We ran r²SCAN+rVV10 on Ca2Zn2I (P6_3/mmc) and found that its magnetic moment is 0.00 μB/atom.

When ZrH2 (R-3m) is calculated with r²SCAN, the magnetic moment is 0.00 μB/atom.

We ran r²SCAN on YbHgPb (P6_3/mmc) and found that its magnetic moment is 0.00 μB/atom.

When Cs2PbAs2 (Ibam) is calculated with r²SCAN+rVV10, the magnetic moment is 0.00 μB/atom.

When Hf2SeBr5 (Amm2) is calculated with rev-vdW-DF2, the magnetic moment is 0.00 μB/atom.

We ran r²SCAN+rVV10 on α-ZrNI (Pmmn) and found that its magnetic moment is 0.00 μB/atom.

We ran r²SCAN on Cs2AgPdCl5 (P4/mmm) and found that its magnetic moment is 0.00 μB/atom.

We ran r²SCAN+rVV10 on SiSbH (Cmc21) and found that its magnetic moment is 0.00 μB/atom.

When Ca2ZnAl2Si (P-6m2) is calculated with r²SCAN, the magnetic moment is 0.00 μB/atom.

When LiHf3N4 (R-3m) is calculated with r²SCAN, the magnetic moment is 0.00 μB/atom.

When LiMg2B4 (Immm) is calculated with r²SCAN, the magnetic moment is 0.00 μB/atom.

We ran r²SCAN on ScBe5 (P6/mmm) and found that its magnetic moment is 0.00 μB/atom.

We ran HSE on CaPtO3 (Cmcm) and found that its magnetic moment is 0.00 μB/atom.

When pyrite-type PtBi2 is calculated with r²SCAN, the magnetic moment is 0.00 μB/atom.

When Ca3Cd2In (P4/mmm) is calculated with r²SCAN, the magnetic moment is 0.00 μB/atom.

When BaCd2In2 (I4/mmm) is calculated with r²SCAN, the magnetic moment is 0.00 μB/atom.

When Heusler Pd2HfSn (Fm-3m) is calculated with r²SCAN, the magnetic moment is 0.00 μB/atom.

We ran r²SCAN on Na3Ir4As4 (I-43m) and found that its magnetic moment is 0.00 μB/atom.

We ran r²SCAN on TiTa2Ge2 (P4/mbm) and found that its magnetic moment is 0.00 μB/atom.

We ran GGA-PBEsol on KPt2 (Pmma) and found that its magnetic moment is 0.00 μB/atom.

When GaSe (P3m1) is calculated with r²SCAN+D4, the magnetic moment is 0.00 μB/atom.

When IrSb (P6_3/mmc) is calculated with r²SCAN, the magnetic moment is 0.00 μB/atom.

When Ga3Al2P3S3 (Pmm2) is calculated with r²SCAN, the magnetic moment is 0.00 μB/atom.

We ran r²SCAN on MgFeAlH6 (F-43m) and found that its magnetic moment is 0.10 μB/atom.

We ran r²SCAN on RbAgNb2O6 (R3m) and found that its magnetic moment is 0.00 μB/atom.

We ran r²SCAN+rVV10 on TiB2O5 (C2) and found that its magnetic moment is 0.00 μB/atom.

When KNi3TlS2 (R-3m) is calculated with r²SCAN (remark: the magnetic order is undecided), the magnetic moment is 0.01 μB/atom.

We ran r²SCAN on ZnBe2S3 (Cc) and found that its magnetic moment is 0.00 μB/atom.

We ran r²SCAN on Sc2ZrSi2 (P4/mbm) and found that its magnetic moment is 0.00 μB/atom.

When BiAlCl6 (P-1) is calculated with r²SCAN+rVV10, the magnetic moment is 0.00 μB/atom.

When InAlP2Se8 (P222) is calculated with optB86b-vdW, the magnetic moment is 0.00 μB/atom.

We ran GGA-PBEsol on RhCuBe2 (Fm-3m) and found that its magnetic moment is 0.00 μB/atom.